{"compound": "BaPbTe2", "space_group": "P4/mmm", "method": "PBEsol", "lowest optical phonon at the zone centre (negative if imaginary) [cm⁻¹]": -41.45}